DFT results

1. Sn2H2Cl4 in P21/c: rev-vdW-DF2 calculated smallest valence-to-conduction band gap at the same k-point 3.304 eV
2. Bi₂TeO₆ in Cmce, No. 64, -3% biaxial strain in the (100) plane: GGA-PBEsol calculated smallest valence-to-conduction band gap at the same k-point 1.413 eV
3. Ga₄BP₅ in R3m, No. 160: HSE06 hybrid DFT calculated smallest valence-to-conduction band gap at the same k-point 1.416 eV
4. Nb₂SbO₇F in Cmmm, No. 65, +3% biaxial strain in the (001) plane: GGA-PBEsol calculated smallest valence-to-conduction band gap at the same k-point 1.533 eV